Simulation summary

| Crystal | System | Functional | Bader charge of the Te atom in charge state 0 [e] |
|---|---|---|---|
| clausthalite (lead selenide) | Se-site Te | r²SCAN+rVV10 | -0.77 |